Ru3TiO8 (space group C2/m, No. 12) (-3% uniaxial strain along [001], other dimensions held) was studied in r2SCAN+rVV10, where its density of states within about 0.4 eV of the Fermi level equals 0.603 states/eV per atom. CuY2NaS4 (space group Cmcm, No. 63) (+1.5% uniaxial strain along [001]) was studied in r²SCAN, where its volume equals 22 Å³/atom. Within GGA-PBE, a sheet of VS2 (-0.75% uniaxial strain along a shortest lattice vector) is found to have an electron affinity of 5.8 eV. Co9LaMg2 (space group R-3m, No. 166) was studied in GGA-PBE (remark: doubtful), where its net magnetic moment equals 1.0 μB/atom. Within GGA-PBEsol, NiCo3Si8 (space group Cmmm, No. 65) (-1% uniaxial strain along [010]) is found to have a density of states within about 0.4 eV of the Fermi level of 0.257 states/eV per atom, an energy relative to the unstrained cell of 0.602 meV/atom and a uniaxial stress, positive in tension of -1.467 GPa. ordered W0.5Mo0.5 (space group R3, No. 146) (-2.4% biaxial strain in the (10-10) plane) was studied in EAM (force field), where its energy relative to the unstrained cell equals 26.75 meV/atom and its mean in-plane stress, positive in tension equals -10.84 GPa. Within GGA-PBEsol, Zr3TiN2 (space group Pm) (+2.4% biaxial strain in the (010) plane) is found to have a longest distance from Ti to its first shell of neighbours of 2.168 Å and a strain normal to the (010) plane of -1.226 %. CsRbSc2Se4 (space group C2/m) (-1.5% uniaxial strain along [001]) was studied in LDA (remark: doubtful), where its mean electron effective mass equals 0.60 m_e.